When intermetallic YScCu2 in P4/mmm, no. 123 is calculated with r²SCAN+D3(BJ), the electronic DOS in a window of about ±0.2 eV centered on the Fermi energy is 0.606 states/eV per atom, the Fermi velocity averaged over the Fermi surface is 4.784 10⁵ m/s, the Drude plasma energy ħω_p averaged over directions is 4.880 eV, the Drude plasma frequency for light polarized in the basal plane is 5.239 eV, the Drude plasma energy ħω_p along the c axis is 4.069 eV and the mean ρ0 × λ over crystal directions is 11.34 10⁻¹⁶ Ω m².

We ran DFT (LDA) on the palladium platinum sulfide PdPtS2 in I4122, no. 98 and found that its Hill shear modulus is 27.78 GPa, its E_VRH is 78.16 GPa, its highest phonon frequency at q = 0 for the cell used in the calculation is 461.8 cm⁻¹, its formation energy referenced to the P42/mmc phases of PtS and PdS is -0.397 meV atom⁻¹ and its ν_VRH is 0.407.

We ran vdW-DF2 on Hf2SnSSe5 in P3m1, no. 156 (uniaxial [11-20] strain of +2.4%) and found that its computed energy gap is 0.34 eV.

We ran DFT (r2SCAN) on intermetallic FeCo4 in R-3m, no. 166 (using the IrCo4 cell parameters) and found that its magnetic moment per atom is 2.06 Bohr magnetons per atom. In the lab, unstrained Fe0.2Co0.8 (alloy) shows a saturation moment per atom of 1.95 μB.